| compound | space group | system | functional | remark | average nearest-neighbor outward relaxation at the defect site [Å] | maximum change in position of a host atom [Å] |
|---|---|---|---|---|---|---|
| Hf3NbCo8 | R3m | neutral Co-on-Hf antisite (next to 12 Co, 3 Hf and 1 Nb), 36-atom cell | r²SCAN | - | -0.054 | 0.330 |
| hexagonal BaCuBi | P-6m2 | Va_Bi[0], 24-atom supercell | r²SCAN | - | 0.116 | 0.116 |
| CaPt2AlGe | P4/nmm | neutral Ca-on-Al antisite, 30-atom cell | r²SCAN | - | 0.183 | 0.191 |
| cubic ZrTiMoCu | F-43m | Cu_Zr[0], 32-atom supercell | r²SCAN | - | -0.089 | 0.103 |
| HfTiMnRh | P4mm | neutral Hf-on-Ti antisite, 32-atom cell | r²SCAN | - | 0.035 | 0.042 |
| rhombohedral Pb7Se6Te | R-3m | Se_Pb[0] (site 3 of 4), 42-atom supercell | HSE06 | - | 0.036 | 0.237 |
| orthorhombic Ga3NAs2 | C222_1 | Va_As[0] (site 2 of 2), 24-atom supercell | r²SCAN | - | -0.175 | 0.566 |
| tetragonal MgSc3Au2 | P4/mmm | Mg_Sc[0] (14-fold site), 54-atom supercell | PBEsol | - | 0.024 | 0.099 |
| tetragonal Co6AlGe | P4/mmm | Ge_Al[0], 32-atom supercell | PBEsol | - | -0.034 | 0.053 |
| cubic Ba2CePtO6 | Fm-3m | Va_Ce[0], 40-atom supercell | PBEsol | - | 0.062 | 0.222 |
| GaAl5Sb6 | R3 | neutral Ga-on-Al antisite (site 2 of 3), 48-atom cell | HSE06 | - | -0.007 | 0.008 |
| monoclinic Sb8Se3 | C2/m | Va_Sb[0] (site 3 of 4), 44-atom supercell | r²SCAN+D3(BJ) | - | 0.063 | 0.282 |
| TiNi2Si6 | P-3m1 | neutral Si vacancy (next to 1 Ni, 3 Si and 3 Ti), 36-atom cell | r²SCAN | - | 0.009 | 0.089 |
| Nb7Ru | I4/mmm | neutral Ru vacancy, 32-atom cell | r²SCAN | - | -0.003 | 0.039 |
| MgZn5S3Te3 | P3m1 | neutral Zn vacancy (site 4 of 5), 36-atom cell | r²SCAN | - | -0.181 | 0.228 |
| trigonal La3FeGa3Ge2 | P31m | Ga_Ge[0], 27-atom supercell | r²SCAN | - | -0.021 | 0.118 |
| trigonal Zr2Pt3Se10 | P-3m1 | Se_Pt[0] (site 2 of 2), 45-atom supercell | r²SCAN+D3(BJ) | - | 0.140 | 0.142 |
| CaMg2Rh | Pnma | neutral Rh vacancy, 32-atom cell | r²SCAN | - | 0.071 | 0.095 |
| tetragonal Ba4Nb3O10 | I4/mmm | Va_Ba[0] (12-fold site), 34-atom supercell | r²SCAN | - | 0.023 | 0.135 |
| orthorhombic Cs2Ga3 | Fmmm | Va_Cs[0] (18-fold site), 30-atom supercell | r²SCAN | - | -0.093 | 0.379 |
| trigonal Hf2Nb4CN5 | P3m1 | Va_N[0] (site 4 of 5), 48-atom supercell | r²SCAN | - | -0.005 | 0.071 |
| BaPdSb2 | P21/m | neutral Pd vacancy, 32-atom cell | r²SCAN | - | -0.001 | 0.062 |
| trigonal In5GaP2As4 | P3m1 | As_P[0] (next to 3 Ga and 1 In), 48-atom supercell | r²SCAN | - | 0.055 | 0.061 |
| In2Al5P3Sb4 | Cm | neutral Al vacancy (site 5 of 5), 42-atom cell | r²SCAN | - | -0.304 | 0.312 |
| orthorhombic ordered In0.4Al0.6P0.2Sb0.8 | Imm2 | P_Sb[0] (site 1 of 4), 50-atom supercell | r²SCAN | - | -0.207 | 0.209 |
| trigonal Ba3Sc2WO9 | P-3m1 | Va_O[0] (next to 2 Sc), 30-atom supercell | r²SCAN | - | 0.168 | 0.170 |
| chalcopyrite GaAlAs2 | I-42d | neutral Ga-on-Al antisite, 40-atom cell | r²SCAN | - | 0.001 | 0.003 |
| double perovskite Sc2MnNiO6 | - | Va_Ni[0], 40-atom supercell | r²SCAN | not the ground state | 0.046 | 0.335 |
| Cs2NaMnH6 | P-3m1 | neutral Cs vacancy, 30-atom cell | r²SCAN | - | 0.162 | 0.321 |
| cubic K2NiPbN6O12 | Fm-3 | Va_K[0], 44-atom supercell | r²SCAN | - | 0.140 | 0.215 |
| Ba6Mg2In | Fmmm | neutral Ba vacancy (next to 9 Ba, 1 In and 3 Mg), 27-atom cell | r²SCAN | - | -0.034 | 0.472 |
| rhombohedral Ca2PdAl3 | R-3m | Al_Ca[0], 24-atom supercell | r²SCAN | - | -0.040 | 0.079 |